Compound  System  Theory  Remark  Result
isolated silicon adatom on an unsupported 2H-WS2 monolayer  -  rev-vdW-DF2  not checked against measurements  binding energy of the free neutral atom to the sheet (positive if bound) 1.33 eV
amorphous InGaZnO4 of low density (5.24 g/cm³)  O atom (bonded to 2 In and 1 Ga; 3.82 Å from the defect) at an O vacancy holding one H (charge -1; as H on metal; the missing O was bonded to 2 In and 2 Zn; nearest metals In at 1.5 Å, In at 2.1 Å, Zn at 2.5 Å, Zn at 2.6 Å and Ga at 3.9 Å)  LAK on r²SCAN geometries  such values missed their lab check; a learned potential made the glass; metals trap two of the electrons, and in HSE06 such forms are almost never as stable as charge +1  ¹⁷O C_Q 4.24 MHz